Calculated properties

Calculations on Cr₃Ir (#223) with r2SCAN+SOC yield an orbital moment μ_L of Cr with magnetisation parallel to [110] of 0.013 Bohr magnetons.

Calculations on Ti₂MnCoPt₂Ga₂ (#115) with r2SCAN+SOC yield an orbital moment of Ti for c-axis magnetisation of 0.008 Bohr magnetons, an orbital moment of Mn for c-axis magnetisation of 0.041 Bohr magnetons, an orbital moment of Co for c-axis magnetisation of 0.037 Bohr magnetons, an orbital moment of Ti for a-axis magnetisation of 0.014 Bohr magnetons, an orbital moment of Mn for a-axis magnetisation of 0.033 Bohr magnetons and an orbital moment of Co for a-axis magnetisation of 0.040 Bohr magnetons.

Calculations on ScFe₄Zn₈ (#139) with r2SCAN+SOC yield an orbital moment of Fe for c-axis magnetisation of 0.055 Bohr magnetons and an orbital moment of Fe for a-axis magnetisation of 0.057 Bohr magnetons.

With r2SCAN+SOC, we obtain for LaMn₂Ni₃ (#191) an orbital moment of La for c-axis magnetisation of -0.018 Bohr magnetons, an orbital moment of Mn for c-axis magnetisation of -0.002 Bohr magnetons, an orbital moment of La for a-axis magnetisation of -0.010 Bohr magnetons and an orbital moment of Mn for a-axis magnetisation of 0.009 Bohr magnetons.

Calculations on VAs (#63) with r2SCAN+SOC yield an orbital moment of As for c-axis magnetisation of 0.002 Bohr magnetons, an orbital moment of V for a-axis magnetisation of -0.018 Bohr magnetons and an orbital moment of As for a-axis magnetisation of 0.002 Bohr magnetons.

With r2SCAN+SOC, we obtain for MnCoAs₂ (#164) an orbital moment of Mn for c-axis magnetisation of 0.013 Bohr magnetons, an orbital moment of Co for c-axis magnetisation of 0.025 Bohr magnetons, an orbital moment of As for c-axis magnetisation of 0.004 Bohr magnetons, an orbital moment μ_L of Mn with magnetisation parallel to [1 1̄ 0] of 0.023 Bohr magnetons, an orbital moment μ_L of Co with magnetisation parallel to [1 1̄ 0] of 0.039 Bohr magnetons and an orbital moment μ_L of As with magnetisation parallel to [1 1̄ 0] of 0.002 Bohr magnetons.

With r2SCAN+SOC, we obtain for SrFeIrAs₂ (#119) an orbital moment of Fe for c-axis magnetisation of 0.003 Bohr magnetons and an orbital moment μ_L of Fe with magnetisation parallel to [110] of 0.091 Bohr magnetons.

Calculations on VCoGa₅ (#123) with r2SCAN+SOC yield an orbital moment of V for c-axis magnetisation of -0.017 Bohr magnetons.

With r2SCAN+SOC, we obtain for Hf₂FeGa₃ (#194) an orbital moment of Hf for c-axis magnetisation of -0.011 Bohr magnetons, an orbital moment of Hf for a-axis magnetisation of -0.002 Bohr magnetons and an orbital moment of Fe for a-axis magnetisation of 0.085 Bohr magnetons.

Calculations on Fe₂NbSn (#225) with r2SCAN+SOC yield an orbital moment of Fe for c-axis magnetisation of 0.054 Bohr magnetons and an orbital moment of Fe for a-axis magnetisation of 0.057 Bohr magnetons.

Calculations on C₈H₁₈Cl₃FeN₂O₆ (#5) with r2SCAN+SOC yield an orbital moment of Fe with magnetisation in the [−0.54 0 1] direction of 0.026 Bohr magnetons and a Fe orbital moment for magnetization along the b axis of 0.018 Bohr magnetons.

With r2SCAN+SOC, we obtain for Hf2CoRh (P4/mmm) an orbital moment of Rh for a-axis magnetisation of 0.014 Bohr magnetons.